Calculated properties

the aqueous cleavage of the Si-O bond of Si(CH2NH2)(OH)2-OSiH3 (a cluster model of a low-k film or a silane's monolayer) by HF, 3 further explicit waters, etchant at 1 mol/L, associative path; LC-ωPBE-D3(BJ)/SMD//B3LYP-D4 (remark: this method missed its lab check); Gibbs free energy of the reactant complex relative to the separated reactants at 25 °C -53.6 kJ/mol; activation free energy from the separated reactants to the first transition state (Si–F bond formation) at 25 °C -24.3 kJ/mol; G_rel of the intermediate (adduct, 25 °C, separated reactants as reference) -41.8 kJ/mol; Gibbs energy of the Si–O cleavage transition state (TS2) at 25 °C measured from the reactants at infinite separation 0.5 kJ/mol; free energy of the product complex with respect to the isolated reactants at 25 °C -27.0 kJ/mol